Within HSE06 on r2SCAN geometries, an O atom (bonded to 2 Ga and 1 Zn at 1.86 to 1.94 Å) in amorphous InGaZnO4 (cooled at 270 K/ps) (defect-free, quenched sample 2) (remark: such values missed their lab check; a learned potential made the glass) is found to have a NQCC C_Q for ¹⁷O of 5.56 MHz.
Within LAK on r2SCAN geometries, an O atom (bonded to 1 Ga and 3 Zn; 3.18 Å from the defect) at an O vacancy holding one H (charge +1; as H on metal; the missing O was bonded to 1 In, 1 Ga and 2 Zn; nearest metals Ga at 1.9 Å, Zn at 2.0 Å, In at 2.5 Å, Zn at 2.6 Å and Zn at 3.3 Å) in a-In–Ga–Zn–O with cation ratio In:Ga:Zn = 1:1:4 (remark: such values missed their lab check; a learned potential made the glass) is found to have a NQCC C_Q for ¹⁷O of -2.45 MHz.